trigonal CN$_{4}$Zr$_{2}$ (P$\bar{3}$m1) was studied in DFT (PBEsol), where its CBM effective mass equals 0.80 m0. orthorhombic HfPt (Pmma) was studied in HISS, where its theoretical E$_{g}$ equals 0.0 eV. tetragonal ordered CdS₀.₂₅Se₀.₂₅Te₀.₅ (P4̄2m) was studied in DFT-LDA, where its theoretical E$_{g}$^dir equals 0.203 eV. Within DFT-LDA, tetragonal GeP$_{4}$SiZn$_{2}$ (I$\bar{4}$) is found to have an orientationally averaged effective hole mass (harmonic average) of 0.268 m0, an arithmetic mean of the Voigt and Reuss shear moduli of 57.28 GPa, an isotropic Young's modulus in the Voigt–Reuss–Hill (VRH) scheme of 142.6 GPa, a second-order elastic constant C$_{11}$ of 146.8 GPa, a second-order elastic constant C$_{12}$ of 65.01 GPa and a second-order elastic constant C$_{13}$ of 67.46 GPa. In4Al2P3Sb3 (P3m1) was studied in MACE-MPA-0 (machine-learned potential), where its E$_{form}$ equals -0.2 eV per atom. Within rVV10, monoclinic Nb$_{2}$PdTe$_{6}$ (C2/m) is found to have an E$_{form}$ of -0.3 eV per atom. Within DFT (PBEsol), tetragonal Cu$_{5}$TeY (P4/mmm) (on the lattice of YPd5Te) is found to have an average DOS within approximately ±0.2 eV of the Fermi level of 0.455 states/eV per atom. cubic AuInMg$_{2}$ (Fm$\bar{3}$m) was studied in r2SCAN-L, where its E$_{form}$ equals -0.3 eV per atom.